DFT (PBEsol) predicts that In4PAsBi2 (Amm2) has an atomic volume of 32.0 A^3/atom. DFT (LDA) predicts that a (11-20)-oriented surface of Al2C (#164) (6.2 Å slab) has a density of states N(E) averaged over approximately EF ± 0.2 eV of 0.214 states/eV per atom. hybrid DFT (HSE06) predicts that RbCrSe2 (R3m) has a total magnetic moment per atom of 0.75 μB per atom. DFT (r2SCAN) predicts that Mg2CaPAs (#156) has an atomic volume of 22.4 A^3/atom. hybrid DFT (HSE06) gives the neutral carbon vacancy (site 4 of 4) in Sn2Si5C4Ge3 (#1) (supercell size: 28 atoms, reference: pure elements) (remark: doubtful: it includes the strain energy of another functional's geometry) a formation enthalpy of 0.01 eV. DFT (r2SCAN) predicts that the neutral chromium vacancy in Al6CrTi (#123) (supercell size: 32 atoms, reference: pure elements) has a formation enthalpy of 1.52 eV. r2SCAN+SOC gives a (110)-oriented surface of B2 uranium arsenide (12.2 Å slab) a total magnetic moment per atom of 1.43 μB per atom. SevenNet-l3i5 (machine-learned potential) gives SnCd5ZnO8 (#71) (remark: doubtful: the cell and its end members may not have kept one structure) a mixing energy relative to Cd6SnO8 and Zn6SnO8 in the Fm-3m structure of 16.41 meV/atom.